Relaxed structures from a DFT study of C on Ge's site next to a vacancy of Ge in Ge (Fd-3m); at the measured lattice

They can include metastable forms, forms that only their symmetry keeps from distorting, and reference structures, such as a clean host or a free molecule. Many lattices were held, and may come from another functional. Learned potentials proposed many of the starting structures, and made any amorphous part.

A supercell with the defect (1 C and 62 Ge atoms, charge -2, net moment 2 μB), relaxed in r2SCAN:
63
Lattice="-11.3141 0.0001 0 -0.0001 11.3155 0 0 0 -11.3156" pbc="T T T"
Ge -4.92 6.428 -10.653
Ge -10.666 0.677 -10.629
Ge -4.957 0.724 -10.591
Ge -7.778 3.538 -10.609
Ge -2.105 3.523 -10.61
Ge -10.598 6.355 -10.636
Ge -7.784 9.216 -10.603
Ge -2.125 9.184 -10.584
Ge -6.382 2.115 -9.159
Ge -0.75 2.069 -9.16
Ge -9.195 4.942 -9.191
Ge -3.534 4.959 -9.195
Ge -6.334 7.798 -9.179
Ge -0.681 7.761 -9.19
Ge -9.236 10.578 -9.151
Ge -3.527 10.627 -9.161
Ge -10.594 3.487 -7.792
Ge -7.751 6.355 -7.788
Ge -2.048 0.586 -7.665
Ge -7.758 0.677 -7.721
Ge -4.935 3.501 -7.732
Ge -2.125 6.388 -7.747
Ge -10.692 9.213 -7.694
Ge -4.864 9.167 -7.704
Ge -0.681 4.932 -6.391
Ge -9.196 7.761 -6.391
Ge -3.507 2.032 -6.298
Ge -9.227 2.069 -6.323
Ge -6.333 4.968 -6.34
Ge -6.283 10.579 -6.271
Ge -3.256 7.97 -6.199
Ge -1.01 10.214 -6.063
Ge -10.721 0.586 -5.023
Ge -7.778 3.524 -4.967
Ge -2.119 3.542 -4.954
Ge -4.849 6.452 -5.029
Ge -10.642 6.39 -4.946
Ge -7.802 9.185 -4.947
Ge -4.801 0.561 -4.693
Ge -0.877 7.974 -3.818
Ge -0.774 2.033 -3.565
Ge -6.258 7.871 -3.579
Ge -6.353 2.125 -3.516
Ge -9.192 4.959 -3.539
Ge -3.521 5 -3.549
Ge -9.225 10.628 -3.544
C -3.827 10.917 -3.244
Ge -2.379 0.561 -2.271
Ge -4.791 9.46 -2.28
Ge -7.734 6.429 -2.152
Ge -2.041 6.453 -2.223
Ge -10.683 9.168 -2.207
Ge -7.795 0.724 -2.113
Ge -10.655 3.501 -2.137
Ge -4.944 3.576 -2.128
Ge -3.493 7.87 -0.813
Ge -0.801 10.579 -0.788
Ge -9.228 2.115 -0.69
Ge -3.556 2.125 -0.719
Ge -6.367 4.983 -0.705
Ge -0.732 4.968 -0.739
Ge -9.208 7.798 -0.739
Ge -6.353 10.624 -0.718

A supercell with the defect (1 C and 62 Ge atoms, charge -2, net moment 2 μB), relaxed in HSE06:
63
Lattice="-11.3141 0.0001 0 -0.0001 11.3155 0 0 0 -11.3156" pbc="T T T"
Ge -4.921 6.429 -10.654
Ge -10.665 0.682 -10.63
Ge -4.956 0.718 -10.591
Ge -7.779 3.539 -10.608
Ge -2.107 3.526 -10.607
Ge -10.6 6.356 -10.634
Ge -7.783 9.212 -10.604
Ge -2.123 9.188 -10.588
Ge -6.378 2.117 -9.163
Ge -0.751 2.07 -9.16
Ge -9.196 4.942 -9.191
Ge -3.536 4.961 -9.193
Ge -6.332 7.796 -9.178
Ge -0.681 7.766 -9.193
Ge -9.23 10.584 -9.157
Ge -3.526 10.625 -9.162
Ge -10.597 3.486 -7.79
Ge -7.753 6.355 -7.786
Ge -2.046 0.584 -7.665
Ge -7.756 0.681 -7.721
Ge -4.935 3.498 -7.73
Ge -2.122 6.389 -7.747
Ge -10.682 9.213 -7.704
Ge -4.861 9.166 -7.701
Ge -0.681 4.933 -6.39
Ge -9.194 7.766 -6.391
Ge -3.505 2.032 -6.297
Ge -9.226 2.07 -6.322
Ge -6.335 4.966 -6.343
Ge -6.279 10.584 -6.273
Ge -3.253 7.966 -6.19
Ge -1 10.211 -6.073
Ge -10.721 0.584 -5.026
Ge -7.78 3.526 -4.965
Ge -2.121 3.544 -4.952
Ge -4.854 6.445 -5.026
Ge -10.642 6.391 -4.949
Ge -7.799 9.188 -4.949
Ge -4.801 0.564 -4.691
Ge -0.886 7.97 -3.82
Ge -0.775 2.033 -3.567
Ge -6.257 7.872 -3.58
Ge -6.356 2.125 -3.516
Ge -9.194 4.961 -3.536
Ge -3.526 4.996 -3.545
Ge -9.225 10.625 -3.546
C -3.837 10.927 -3.233
Ge -2.38 0.565 -2.27
Ge -4.792 9.459 -2.279
Ge -7.733 6.43 -2.152
Ge -2.045 6.446 -2.218
Ge -10.687 9.166 -2.21
Ge -7.796 0.719 -2.115
Ge -10.656 3.499 -2.137
Ge -4.948 3.572 -2.124
Ge -3.492 7.871 -0.813
Ge -0.799 10.584 -0.791
Ge -9.225 2.117 -0.694
Ge -3.556 2.125 -0.716
Ge -6.367 4.984 -0.705
Ge -0.729 4.966 -0.737
Ge -9.209 7.797 -0.741
Ge -6.353 10.622 -0.719

A supercell with the defect (1 C and 62 Ge atoms, charge -2, net moment 2 μB), relaxed in PBEsol:
63
Lattice="-11.3141 0.0001 0 -0.0001 11.3155 0 0 0 -11.3156" pbc="T T T"
Ge -4.914 6.443 -10.668
Ge -10.676 0.679 -10.621
Ge -4.954 0.725 -10.602
Ge -7.774 3.54 -10.612
Ge -2.106 3.53 -10.602
Ge -10.594 6.351 -10.639
Ge -7.797 9.227 -10.59
Ge -2.121 9.188 -10.588
Ge -6.385 2.109 -9.159
Ge -9.199 4.935 -9.188
Ge -3.543 4.966 -9.196
Ge -6.341 7.798 -9.188
Ge -0.683 7.755 -9.196
Ge -3.53 10.624 -9.161
Ge -0.77 2.059 -9.143
Ge -9.26 10.577 -9.127
Ge -10.6 3.477 -7.787
Ge -7.747 6.35 -7.792
Ge -7.766 0.678 -7.711
Ge -4.934 3.496 -7.734
Ge -2.133 6.394 -7.744
Ge -10.716 9.197 -7.669
Ge -4.871 9.16 -7.711
Ge -2.044 0.553 -7.633
Ge -0.683 4.936 -6.39
Ge -9.19 7.755 -6.388
Ge -3.509 2.025 -6.295
Ge -9.244 2.059 -6.304
Ge -6.326 4.97 -6.341
Ge -6.276 10.586 -6.274
Ge -3.218 8.023 -6.202
Ge -1.077 10.109 -5.996
Ge -4.823 6.471 -5.054
Ge -10.752 0.553 -5.028
Ge -7.785 3.53 -4.966
Ge -2.12 3.544 -4.953
Ge -10.645 6.396 -4.939
Ge -7.797 9.189 -4.95
Ge -4.791 0.554 -4.68
Ge -0.874 8.025 -3.854
Ge -0.778 2.026 -3.563
Ge -3.516 5.015 -3.555
Ge -6.238 7.879 -3.591
Ge -6.352 2.128 -3.526
Ge -9.192 4.966 -3.531
Ge -9.225 10.624 -3.541
C -3.818 10.92 -3.254
Ge -2.392 0.554 -2.28
Ge -4.77 9.473 -2.3
Ge -7.72 6.443 -2.16
Ge -2.016 6.472 -2.247
Ge -10.677 9.162 -2.201
Ge -7.784 0.725 -2.115
Ge -10.652 3.496 -2.138
Ge -4.936 3.578 -2.135
Ge -3.48 7.878 -0.831
Ge -0.798 10.586 -0.795
Ge -9.228 2.109 -0.686
Ge -3.546 2.128 -0.72
Ge -6.364 4.985 -0.709
Ge -0.731 4.97 -0.746
Ge -9.2 7.798 -0.732
Ge -6.351 10.608 -0.721

A supercell with the defect (1 C and 62 Ge atoms, charge -2, net moment 2 μB), relaxed in RPBE:
63
Lattice="-11.3141 0.0001 0 -0.0001 11.3155 0 0 0 -11.3156" pbc="T T T"
Ge -4.913 6.443 -10.669
Ge -10.675 0.68 -10.622
Ge -4.953 0.722 -10.604
Ge -7.774 3.54 -10.613
Ge -2.109 3.532 -10.601
Ge -10.594 6.353 -10.637
Ge -7.799 9.228 -10.589
Ge -2.122 9.188 -10.587
Ge -6.384 2.108 -9.162
Ge -9.199 4.935 -9.188
Ge -3.545 4.971 -9.191
Ge -6.338 7.799 -9.186
Ge -0.683 7.757 -9.191
Ge -3.531 10.624 -9.158
Ge -0.771 2.059 -9.142
Ge -9.264 10.58 -9.123
Ge -10.6 3.48 -7.787
Ge -7.749 6.352 -7.792
Ge -7.765 0.679 -7.712
Ge -4.934 3.494 -7.735
Ge -2.141 6.406 -7.733
Ge -10.727 9.209 -7.658
Ge -4.866 9.156 -7.703
Ge -2.038 0.552 -7.63
Ge -0.684 4.941 -6.389
Ge -9.195 7.757 -6.388
Ge -3.508 2.026 -6.297
Ge -9.244 2.059 -6.303
Ge -6.326 4.97 -6.341
Ge -6.277 10.586 -6.276
Ge -3.206 8.042 -6.172
Ge -1.096 10.111 -5.977
Ge -4.821 6.472 -5.059
Ge -10.755 0.552 -5.033
Ge -7.786 3.533 -4.963
Ge -2.121 3.547 -4.952
Ge -10.656 6.407 -4.931
Ge -7.799 9.189 -4.949
Ge -4.783 0.547 -4.692
Ge -0.905 8.045 -3.866
Ge -0.775 2.027 -3.564
Ge -3.519 5.016 -3.552
Ge -6.239 7.873 -3.592
Ge -6.347 2.124 -3.531
Ge -9.197 4.971 -3.528
Ge -9.229 10.624 -3.541
C -3.784 10.884 -3.288
Ge -2.38 0.548 -2.288
Ge -4.763 9.461 -2.307
Ge -7.719 6.444 -2.161
Ge -2.011 6.472 -2.25
Ge -10.684 9.157 -2.206
Ge -7.782 0.723 -2.117
Ge -10.651 3.494 -2.139
Ge -4.937 3.577 -2.135
Ge -3.479 7.872 -0.831
Ge -0.797 10.586 -0.793
Ge -9.225 2.108 -0.687
Ge -3.542 2.124 -0.725
Ge -6.364 4.984 -0.709
Ge -0.73 4.97 -0.745
Ge -9.202 7.799 -0.735
Ge -6.346 10.601 -0.726
